Calculations on a (101)-oriented film of Cu5Ta (film thickness ca. 10 Å, Miller indices {301} in the underlying tetragonal lattice, Ag substitution at the outermost Cu positions) with PBEsol yield a density of states N(E) averaged over approximately EF ± 0.2 eV of 0.446 states/eV per atom.